Computed values

Formula & Space group & System & Functional & Remark & Result \\
\hline
the reaction Sc(N(CH3)2)* + H* → Sc* + HN(CH3)2* on Sc/Si-terminated ScSi(010) (axes c < a < b) & - & - & harmonic transition-state theory on optB88-vdW//rev-vdW-DF2 & the same calculation in rev-vdW-DF2 missed its lab check on barriers; the saddle is only one stage's, and another may be higher; DFT didn't follow the whole path & common logarithm of the rate constant of the forward reaction in s⁻¹ per site, at 200 °C and unit coverages -6.2; common logarithm of the rate constant of the forward reaction in s⁻¹ per site, at 300 °C and unit coverages -2.9; common logarithm of the rate constant of the forward reaction in s⁻¹ per site, at 400 °C and unit coverages -0.5; log10 of the reverse rate constant in s⁻¹ at 300 °C, per site at unit coverages 9.9 \\
amorphous multicomponent oxide with In, Ga and Zn cations in a mole ratio of 2:3:1 & - & O atom (neighbours In at 2.05 Å (which has 5 O), In at 2.16 Å (5 O), In at 2.17 Å (6 O)), defect-free, quenched sample 8, 1 eV broadening, energy scale calibrated to ZnO's measured peak & LAK with a full core hole on r²SCAN geometries & such values missed their lab check; a learned potential made the glass & X-ray absorption onset E$_{onset}$ at the O K edge (0.25 Mb criterion) 531.10 eV; O K-edge XAS centroid (528–548 eV) 537.79 eV; O K-edge XANES peak energy (peak 1 of 3) 532.7 eV; O K-edge XAS peak position (peak 2 of 3) 537.1 eV; energy of the 3rd of 3 absorption maxima at the oxygen K edge 538.4 eV \\
aqueous cleavage of the Si-O bond of the silicon oxynitride cluster model Si(NH$_{2}$)$_{2}$(OH)-OSiH$_{3}$ by OH⁻ with N(CH$_{3}$)$_{4}$⁺ & - & 3 further explicit waters, etchant at 1 mol/L, its parts already together, associative path & ωB97M-V/SMD//B3LYP-D4 & this method missed its lab check & relative electronic energy of the pre-reactive complex (separated reactants set to zero) -77.4 kJ/mol; electronic energy of transition state 1 (silicon–oxygen bond formation) referenced to the infinitely separated reactants -22.7 kJ/mol; E$_{el}$(adduct intermediate) − E$_{el}$(separated reactants) -76.4 kJ/mol; relative electronic energy of TS2 (Si-O scission, separated reactants as zero) -45.2 kJ/mol; electronic energy ΔE of the product complex referenced to the free reactants -82.4 kJ/mol \\
reaction Ru(cymene)(tmm)* → Ru(tmm)* + cymene* on Ru(0001) precovered with 7.5 NH per nm² & - & 1.59 nm² cell, cymene: p-cymene, tmm: trimethylenemethane & harmonic transition-state theory on rev-vdW-DF2 & this method missed its lab check on clean surfaces' barriers; the layer has a lower arrangement that the search missed; the path may rise further; only an estimate, as no saddle converged; may be too fast, as any rise to the separated fragments isn't counted & log₁₀ of the forward rate constant k$_{f}$ (s⁻¹) at 200 °C 4.5; log₁₀ of the forward rate constant k$_{f}$ (s⁻¹) at 300 °C 5.9; log₁₀ of the forward rate constant k$_{f}$ (s⁻¹) at 400 °C 6.9; common logarithm of the reaction probability per surface collision from the gas phase at 300 °C, layer blocking not included -4.4 \\
wurtzite-structure Al$_{0.75}$Sc$_{0.25}$N with 6.25% anion-site occupancy by oxygen and 2.08% charge-compensating metal-site vacancies & - & (0001) film at 0% biaxial strain, one quasi-random Al35Sc12N45O3 cell, uniform polarization reversal through the layered hexagonal structure & DFT (LDA) & - & spontaneous polarization P$_{s}$ (half the switched charge along c) 112.7 μC cm⁻² \\
amorphous In-Ga oxide (In:Ga = 3:1) & - & O atom (bonded to 3 In; 2.85 Å from the defect) at interstitial H (charge -1; as a hydroxyl; nearest metals In at 2.5 Å, In at 2.6 Å, In at 2.8 Å, In at 3.0 Å and In at 3.3 Å) & DFT (r2SCAN) & not checked against measurements; a learned potential made the glass; it may ionize in a larger cell; metals trap two of the electrons, and in HSE06 such forms are almost never as stable as charge +1; without the cell's charged background, about 0.2 eV higher per unit of positive charge; with the core hole its sign may differ & initial-state oxygen 1s core-electron binding energy minus its mean value in the film without defects -0.26 eV; initial-state O 1s core-level binding energy shift relative to the same atom in the defect-free structure 0.02 eV \\
gallium(III) nitride & - & fluorine substituting for nitrogen next to iron substituting for gallium, in its lowest form at each charge & DD-r²SCAN & not checked against measurements & lowest principal value of the elastic dipole tensor for q = +2, E$_{F}$ = E$_{VBM}$ (positive = expansive) 4.3 eV; intermediate principal value of the elastic dipole tensor (positive = expansive) for charge state +2, Fermi level at the VBM 11.4 eV; maximum eigenvalue of the elastic dipole tensor P$_{ij}$ for q = +2 and E$_{F}$ = E$_{VBM}$ (positive = expansive) 11.8 eV \\
a-Ga-Zn-O (cation ratio Ga:Zn = 1:1) & - & Zn atom (bonded to 4 O; 2.44 Å from the defect) at an O vacancy holding one H (charge -1; as H on metal; the missing O was bonded to 1 Ga and 3 Zn; nearest metals Zn at 1.7 Å, Ga at 1.7 Å, Zn at 1.8 Å, Zn at 2.1 Å and Zn at 3.7 Å) & LAK on r²SCAN geometries & such values missed their lab check; a learned potential made the glass; it may ionize in a larger cell; metals trap two of the electrons & ⁶⁷Zn quadrupolar coupling constant C_Q 10.9 MHz \\
gas-phase ion-pair formation e⁻ + ScH(NMe2)2 → Sc(NMe2)2⁺ + H⁻ + e⁻ & - & - & CCSD(T)//ωB97X-D3(BJ) & not checked against measurements & thermodynamic energy threshold E$_{thr}$ at 0 K 7.87 eV \\
o-Hf$_{0.5}$Zr$_{0.5}$O$_{2}$(100) on a-SiO$_{2}$ & - & O atom (bonded to 1 Si at 1.62 Å, 1 Hf at 2.14 Å and 1 Zr at 2.22 Å; 2.6 Å from the defect's centre; at the interface) at an O vacancy with added N (charge -1; 0.3 Å into the orthorhombic Hf0.5Zr0.5O2 from the interface) in a stack & PBEsol ΔSCF on HSE06 geometries & atoms' shifts narrowly missed their lab check; one small model of the interface; the alloy is an ordered stand-in & O 1s XPS shift relative to the mean line of pristine orthorhombic Hf$_{0.5}$Zr$_{0.5}$O$_{2}$ 0.17 eV; O 1s initial-state shift relative to the mean line in orthorhombic-phase Hf$_{0.5}$Zr$_{0.5}$O$_{2}$ without the defect -0.52 eV; final-state (screening) component of the O 1s binding-energy shift with respect to the mean peak position inside the orthorhombic Hf$_{0.5}$Zr$_{0.5}$O$_{2}$ without the defect 0.69 eV \\
gaseous B(iPr)3 & - & name: triisopropylborane & G0W0@ωB97X-D3(BJ)//ωB97X-D3(BJ) & - & E$_{B}$ of occupied level 7 (numbered from the HOMO, degenerate levels grouped) 14.0 eV; E$_{B}$ of occupied level 8 (numbered from the HOMO, degenerate levels grouped) 14.3 eV; E$_{B}$ of occupied level 9 (numbered from the HOMO, degenerate levels grouped) 14.7 eV; E$_{B}$ of occupied level 10 (numbered from the HOMO, degenerate levels grouped) 15.7 eV; E$_{B}$ of occupied level 11 (numbered from the HOMO, degenerate levels grouped) 16.1 eV; E$_{B}$ of occupied level 12 (numbered from the HOMO, degenerate levels grouped) 19.0 eV \\
Ag interface diffusion at the Cu(111) ∥ Ru(0001) CSL interface & - & matched at 13:12 surface cells, rotated by 16.1°, Ru strained by -2.7% and -2.7% & DFT (r2SCAN) & this method missed its lab check; an idealized interface & E$_{m}$ of the substitutional Ag–Cu vacancy pair along [$\bar{1}$01] 0.87 eV; E$_{m}$ of the substitutional Ag–Cu vacancy pair along [1$\bar{2}$1] 0.87 eV \\
bimolecular gas-phase abstraction step GeH$_{3}$ + ZrCl$_{4}$ → GeH$_{3}$Cl + ZrCl$_{3}$ & - & - & transition-state theory with Eckart tunneling on PBE0-D3(BJ)//ωB97X-D3(BJ) & not checked against measurements & log10 of the high-pressure-limit rate constant (cm³ molecule⁻¹ s⁻¹) at 100 °C -19.1; log10 of the high-pressure-limit rate constant (cm³ molecule⁻¹ s⁻¹) at 200 °C -17.8; log10 of the high-pressure-limit rate constant (cm³ molecule⁻¹ s⁻¹) at 300 °C -16.9; log10 of the high-pressure-limit rate constant (cm³ molecule⁻¹ s⁻¹) at 400 °C -16.3 \\
(101) face of alpha-cristobalite SiO$_{2}$ carrying 4.9 hydroxyls per square nanometre as single silanols & - & Zr atom (in Cl2Zr; bonded to 2 Cl, and to 2 O of the surface) of the adsorbed product of the step O-H* + O-ZrCl3* → (O)2ZrCl2* + HCl (earlier: ZrCl4 binds at O-H and loses Cl as HCl), coverage 0.61 per nm² & r²SCAN on r²SCAN+rVV10 geometries & the product may have lower forms & Bader effective charge of zirconium in the ground state 2.51 e; Bader charge on core-ionised Zr, counting the hole's positive charge 2.51 e; adsorbate Bader electron gain in the core-hole state (overstates charge transfer) 0.49 \\
a free-standing (001) film of 6 cation layers cut from monoclinic (P21/c) HfO2 & - & 2×1 cell, bare, doped with 2 Nd for Hf and 1 O vacancy per 53 Å² cell, dopants in the middle layers & PBEsol on r²SCAN+rVV10 geometries & not checked against measurements; the doped film is only metastable & Nd incorporation energy from hexagonal Nd$_{2}$O$_{3}$ with monoclinic HfO$_{2}$ formed 0.869 eV per Nd; magnitude of the change in the vacuum-level step ΔE$_{vac}$ due to doping 0.53 eV \\
Ge(110) with adsorbed H covering the rest of the surface & - & band of the symmetric stretch of H bonded to B and Ge (one mode per cell) at the reacting site after the step B2H6(g) → BH3* + BH3(g) (at two bonded surface atoms (bare Ge and bare Ge)), 1.4 nm² cell & rev-vdW-DF2 & the product may have lower forms & vibrational frequency in the harmonic approximation 1889 cm^-1 \\
hydroxyl-covered monoclinic HfO$_{2}$(001) with a bridging OH density of 7.6 × 10¹⁴ cm⁻² & - & F atom (bonded to Hf of the surface; F-surface Hf 1.97 Å) of reacted NF3 (split into NO (with O from the slab, on O) and 3 × F (on Hf)), coverage 0.95 per nm² & r²SCAN on r²SCAN+rVV10 geometries & other products may be lower & Bader effective charge of fluorine in the ground state -0.74 e; Bader charge on core-ionised F, counting the hole's positive charge 0.02 e; adsorbate Bader electron gain in the core-hole state (overstates charge transfer) 0.23 \\
(01$\bar{1}$2) facet of InF$_{3}$ & - & reaction In* + 3 F* + Hdmae(g) → In vacancy + InF2(dmae)(g) + HF(g) (dmae = 2-dimethylaminoethoxide) at a top In atom (originally bonded to 6 F), 1.17 nm² cell & rev-vdW-DF2//r²SCAN+rVV10 & r2SCAN+rVV10 missed its lab check on which materials etch & ΔE$_{rxn}$ per atom removed (overall reaction) 3.49 eV \\
reaction TiCpCl3* → TiCpCl2* + Cl* on Al-terminated γ-TiAl(110) precovered with 7.3 CH3 per nm² & - & 1.37 nm² cell & RPBE//rev-vdW-DF2 & the surface itself rearranges; counts from the reactant's rearranged layer; any barrier to entering the layer is left out & E$_{TS}$ relative to the gas-phase reactant 2.20 eV \\
SiF$_{3}$ adsorbate on the silicon-terminated (110) face of Mo$_{3}$Si already covered by 14.8 additional silicon atoms per square nanometer & - & 1.35 nm² cell & optB88-vdW//rev-vdW-DF2 & the same calculation in rev-vdW-DF2 missed its lab check on clean surfaces; the surface itself rearranges; the layer has a lower arrangement that the search missed & E$_{f}$ [HF(g)/SiH$_{4}$(g)/H$_{2}$(g) reference] -4.98 eV; weakening of adsorption relative to the clean surface (positive if weaker) -0.18 eV \\
WSi$_{2}$ (C11b) (211) twin boundary with Al on Si sites & - & one solute atom per 0.85 nm² & DFT (PBEsol) & not checked against measurements & energy of the solute at its most stable segregation site minus that on a substitutional site in bulk WSi$_{2}$ -0.51 eV \\
stibnite Sb2S3 & Pnma & W on Sb's site, on the 4c site with 5 S neighbours at a mean 2.70 Å & r²SCAN+rVV10 with HSE06 band edges & the carriers may be the host's own & lowest stable charge state -2 e \\
F/AlN(0001) at θ = 0.75 F per surface Al & - & surface F atom (bonded to Al, and to Al of the adsorbate; 0.1 Å below the adsorbate-free surface's top heavy atom) beside intact adsorbed AlMe2Cl, coverage 1.00 per nm² & PBEsol ΔSCF on r²SCAN+rVV10 geometries & its lab check passed, but had no case like this; the slab has an unscreened polarization field; the slab's own field lowers the top's lines by roughly 0.55 eV against the substrate's; at best metastable, as a reacted form is lower; a bond of the surface opens & BE(F 1s) relative to E$_{vac}$ of the surface prior to adsorption (single-line experimental calibration) 693.42 eV \\
one additional F atom incorporated in an amorphous Ta$_{50}$N$_{32}$O$_{18}$ matrix & - & in one cell, at the most stable site, with nearby atoms Ta 2.13, Ta 2.14, N 2.46 Å away & DFT (r2SCAN) & a learned potential made the glass & wavenumber of the lowest of three localised fluorine modes in a rigid host 215 cm^-1; intermediate of the three vibrational eigenfrequencies of the F atom in a static host 292 cm^-1; highest of the three local vibrational mode (LVM) frequencies of F in the frozen host 432 cm^-1 \\
amorphous Ga-Zn oxide (Ga:Zn = 2:1) & - & Ga atom (with a share of the trapped electrons; neighbours O at 1.85, 1.89 and 1.91 Å; nearest metal Ga at 2.44 Å; 1.5 Å from the defect) at an O vacancy (charge 0; the missing O was bonded to 2 Ga and 1 Zn; nearest metals Ga at 1.2 Å, Ga at 1.5 Å, Zn at 2.7 Å, Ga at 3.5 Å and Zn at 3.6 Å) & LAK on r²SCAN geometries & such values missed their lab check; a learned potential made the glass; includes a lasting rearrangement of the glass & ⁷¹Ga quadrupolar coupling constant C_Q -22.9 MHz; EFG asymmetry parameter η 0.34 \\
monolayer of MoS2, then modified (S replaced by 2 O: 2.9 per nm²) & - & recoil ejection of S from the surface, kick along the outward normal to the S atom, which has 4 S-Mo bonds to the surface and lies 2.17 Å below the highest atom, 1.40 nm² cell at 0 K, one trajectory after a recoil of 7.75 eV & r²SCAN molecular dynamics & - & instantaneous E$_{k}$ of S in the surface-normal direction at 106.12 fs 0.75 eV; instantaneous E$_{k}$ of S in the surface-normal direction at 130.12 fs 0.83 eV; instantaneous E$_{k}$ of S in the surface-normal direction at 151.12 fs 0.87 eV; instantaneous E$_{k}$ of S in the surface-normal direction at 172.12 fs 0.87 eV \\
gas-phase protolysis Cu(P(CH3)3)(acac) + CH3OH → Cu(P(CH3)3)(CH3O) + Hacac & - & Hacac: acetylacetone (enol), acac: acetylacetonate & ωB97X-D3(BJ) & - & S(products) − S(reactants) at 298 K and 1 bar 23.5 J/(mol K); ZPE correction to ΔH$_{rxn}$ 0.6 kJ/mol \\
hydrogen interstitial defect in amorphous In-Ga-Mg oxide of metal composition In:Ga:Mg = 1:1:1 & - & - & HISS & a learned potential made the glass; not checked against measurements; in r2SCAN it would probably ionise first at some sites & spread (1σ) over sites in the smallest single-hop diffusion barrier of H among the cations, charge state -1 0.36 eV \\
Sb_2 cluster on α-Al$_{2}$O$_{3}$(0001) hydroxylated with 15.3 bridging OH per nm² & - & lowest form found, unreacted with the surface & DFT (PBEsol) & the same calculation in r2SCAN+rVV10 missed its lab check; the flat form isn't level & energy gain per atom on clustering of isolated adatoms (positive if clustering is favorable) 1.37 eV; energy required to detach a single atom from the cluster onto the bare surface as an isolated adatom 2.73 eV; cohesive energy per atom of the adsorbed cluster, including its bonding to the surface, vs. free atoms (positive = bound) 1.96 eV \\
the reaction SiH2Cl2* → SiH2Cl* + Cl* on Rh(100) & - & - & harmonic transition-state theory on optB88-vdW//rev-vdW-DF2 & the same calculation in rev-vdW-DF2 missed its lab check on barriers; it probably has a faster way to split; no saddle was found on the path; a reactant or product has no intact minimum; further bonds break past the saddle & log10 of the reaction probability per incident gas molecule at 300 °C 0.0 \\
Ag substituting for Cu at the Σ5 (310)[001] symmetric tilt grain boundary in θ-CuAl2 & - & 1.1 solute atoms per nm² & RPBE & not checked against measurements; may include another fault beside the boundary & lowest segregation energy relative to the same kind of site in bulk CuAl$_{2}$ (negative if bound) -0.07 eV \\
Cl on O's site in amorphous In-Ga-Zn oxide (In:Ga:Zn = 1:3:6) & - & at an O site originally bonded to Ga at 1.83 Å, Zn at 1.94 Å, Zn at 1.94 Å, Zn at 2.40 Å & DFT (r2SCAN) & a learned potential made the glass; not checked against measurements; one site in one model & Fermi level, counted upwards from the conduction band minimum, at which the ion takes two electrons and parts into a neutral O vacancy and a distant ion (charge +1) 0.36 eV \\